First-principles data

Q: What does optB88-vdW//rev-vdW-DF2 give for the reaction HCOOH* → CHOH* + O* on Ir(111) precovered with 1.2 (EtCp) per nm² (1.61 nm² cell) (remark: the same calculation in rev-vdW-DF2 missed its lab check on clean surfaces' barriers)?
A: The activation barrier from the adsorbed reactant is 0.75 eV and the reverse activation barrier from the separately adsorbed products is 0.54 eV.

Q: What does RPBE//rev-vdW-DF2 give for the elementary step H2O* → OH* + H* on F-covered Mo(321) with 10.8 preadsorbed F atoms per nm² (surface cell area 1.11 nm²) (remark: the barrier may be too high, as the path starts above the reactants' lowest state; the layer rearranges into a higher form than its reference, and a lower one may exist)?
A: The activation barrier from the adsorbed reactant is 0.92 eV, the reverse activation barrier from the separately adsorbed products is 1.40 eV and the energy of the transition state relative to the gas-phase reactant is 0.95 eV.

Task: estimate the RPBE//rev-vdW-DF2 result for Rh(CH2CHCH2)2* → Rh(CH2CHCH2)(CH2CHCH)* + H* on Rh(100).
Answer: activation barrier from the adsorbed reactant 0.44 eV

Task: estimate the RPBE//rev-vdW-DF2 result for the reaction CF* → C* + F* on Ru(0001) precovered with 5.9 N per nm² (1.02 nm² cell).
Answer: activation barrier from the adsorbed reactant 1.68 eV, reverse activation barrier from the separately adsorbed products 1.09 eV and energy of the transition state less that on the clean surface, both relative to the gas 1.16 eV

Task: estimate the RPBE//rev-vdW-DF2 result for the reaction Sc(N(CH3)2)2* → Sc(N(CH3)2)* + N(CH3)2* on Sc/Si-terminated ScSi(010) (axes c < a < b) (remark: the saddle has no imaginary mode on a rigid slab).
Answer: activation barrier from the adsorbed reactant 1.13 eV

Q: What does r2SCAN+rVV10//rev-vdW-DF2 give for the dissociation of adsorbed Al(CH3)2Cl into adsorbed Al(CH3)Cl and CH3 on the Al/Ni-terminated NiAl(110) surface bearing 3.7 cyclopentadienyl (Cp) per nm² (surface cell area 1.64 nm²) (remark: the same calculation in rev-vdW-DF2 missed its lab check on clean surfaces' barriers)?
A: The activation barrier from the adsorbed reactant is 1.09 eV and the energy of the transition state relative to the gas-phase reactant is 0.28 eV.

Task: estimate the optB88-vdW//rev-vdW-DF2 result for the CHCHCC* fragmentation step giving C2H2* + C2* on a CoSi2(110) slab with an Co/Si mixed termination (remark: the same calculation in rev-vdW-DF2 missed its lab check).
Answer: activation barrier from the adsorbed reactant 1.11 eV

Task: estimate the RPBE//rev-vdW-DF2 result for dissociation of adsorbed Cu(P(CH3)3) into adsorbed Cu and adsorbed P(CH3)3 on Al/Cu-terminated θ-CuAl2(101).
Answer: activation barrier from the adsorbed reactant 0.77 eV